Task: estimate the r²SCAN+rVV10 result for MnCr₆Hf₄VO₃₂ in Cm, #8.
Answer: volume 13 Å³ per atom

Task: estimate the r²SCAN+U result for Sr₇LuMn₈Se₈O₄₈ in P1, #1.
Answer: volume 12 Å³ per atom